First-principles data

Task: estimate the SevenNet-0 (machine-learned potential) result for Cs4IrSO3 (space group Cm).
Answer: Voigt–Reuss–Hill shear modulus 7.13 GPa, E$_{Hill}$ 19.03 GPa, highest Γ-point phonon frequency of the simulation cell 645.7 cm-1, Poisson's ratio (Hill) 0.335, longitudinal sound speed in the polycrystalline material 2.409 km/s and v$_{t}$ (polycrystal) 1.201 km/s

Task: estimate the v2-sregTM result for a neutral Ti vacancy in TiIrAl3 (space group Pm-3m) (30-atom cell).
Answer: density of electronic states g(E) within roughly 0.4 eV on either side of the Fermi level 0.632 states/eV per atom, spin polarisation of the electronic states near the Fermi level 14.15 %, net μ$_{spin}$ per cell 2.055 μ_B and maximum local spin moment 0.317 μ_B

Q: What does DFT (PBEsol) give for monoclinic CoPt$_{3}$Ni$_{2}$ (space group C2/m)?
A: The frequency of the lowest Γ-point optical mode (negative values denote imaginary frequencies) is 57.59 cm-1.

Task: estimate the HSE06 hybrid DFT result for the (110) surface of NiAu2 (space group I4/mmm) (8.0 Å film).
Answer: calculated E$_{g}$ 0.00 eV

Q: What does r2SCAN meta-GGA give for a neutral $\mathrm{v_{Mg}}$ center (site 3 of 3) in tetragonal Mg$_{5}$Ag$_{4}$Cu (space group P4/mmm) (40-atom cell)?
A: The density of electronic states g(E) within roughly 0.4 eV on either side of the Fermi level is 0.281 states/eV per atom.

Q: What does HSE06 hybrid DFT give for a neutral $\mathrm{v_{Te}}$ center (8-fold site) in triclinic CsMnTe$_{2}$ (space group P$\bar{1}$) (32-atom cell) (remark: doubtful: the moment doesn't fit the electron count, so bands are partly filled on this k-mesh)?
A: The calculated max. energy gap near E$_{F}$ is 0.564 eV, the calculated occupied-unoccupied gap is 0.000 eV, the net μ$_{spin}$ per cell is 1 μ_B and the maximum local spin moment is 4.379 μ_B.

Task: estimate the DFT (PBEsol) result for a $\mathrm{Ni_{Pd}}$ center in tetragonal TiPd$_{2}$ (space group I4/mmm) (1 in 18).
Answer: ΔE$_{sub}$ 0.41 eV

Q: What does MACE-MPA-0 (machine-learned potential) give for tetragonal LaRhGeO (space group P4/nmm) (remark: without LO-TO splitting)?
A: The highest optical phonon frequency at Γ is 391 cm-1.

Q: What does DFT (PBEsol) give for vanadium on the tantalum site in rhombohedral Ta$_{2}$CrMn$_{3}$ (space group R$\bar{3}$m) (1 in 8)?
A: The density of electronic states g(E) within roughly 0.4 eV on either side of the Fermi level is 1.294 states/eV per atom, the spin polarisation of the electronic states near the Fermi level is 7.85 %, the net μ$_{spin}$ per cell is 9.321 μ_B and the maximum local spin moment is 0.777 μ_B.

Task: estimate the r2SCAN meta-GGA result for the (10-11) surface of Pt4Ag (space group R-3m) (4.8 Å film).
Answer: mean NN distance 2.586 angstrom, film thickness measured between the outermost atomic centers 3.497 angstrom and separation of the closest pair of atoms 2.531 angstrom

Task: estimate the MACE-MPA-0 (machine-learned potential) result for BaZn2AlGe (space group I4mm).
Answer: second-order elastic constant C$_{44}$ 39.17 GPa, Poisson's ratio (Hill) 0.247, longitudinal sound speed in the polycrystalline material 4.055 km/s, v$_{t}$ (polycrystal) 2.351 km/s and θ$_{D}$ from the mean sound velocity 274.9 K

Task: estimate the DD-r²SCANH result for a neutral $\mathrm{v_{F}}$ center (site 3 of 3) in monoclinic trisodium hexafluoroaluminate (space group P2$_{1}$/c) (40-atom cell).
Answer: calculated max. energy gap near E$_{F}$ 7.973 eV, calculated occupied-unoccupied gap 4.794 eV, net μ$_{spin}$ per cell 1 μ_B and maximum local spin moment 0.056 μ_B

Q: What does HSE06 hybrid DFT give for a $\mathrm{Au_{W}}$ center in monoclinic strontium tungsten oxide (space group C2/c) (1 in 4)?
A: The calculated occupied-unoccupied gap is 1.476 eV, the net μ$_{spin}$ per cell is 3 μ_B and the maximum local spin moment is 0.736 μ_B.

Task: estimate the DFT (PBEsol) result for trigonal ZrNbMn$_{4}$ (space group P$\bar{3}$m1).
Answer: incompressibility 223 GPa

Task: estimate the DFT-LDA result for the (001) surface of Bi5Se8 (space group F-43m) (6.0 Å film).
Answer: E$_{surf}$ 0.23 J m⁻²

Q: What does DFT-LDA give for Hf2Zr2TaS10 (space group P-3m1)?
A: The density of electronic states g(E) within roughly 0.4 eV on either side of the Fermi level is 0.204 states/eV per atom.